Computed values

Compound  Space group  System  experiment  Functional  Remark  Surface energy [J/m²]
elemental silver (Ag)  -  (111) facet, 4.8 Å thick film  Ag (Fm-3m): mean surface energy 1.14 J/m²  DFT-LDA  -  1.35
chalcopyrite Ga2PAs  I-42d  (110) surface, 13.7 Å film  -  r2SCAN meta-GGA  doubtful: it includes the strain energy of another functional's geometry  0.83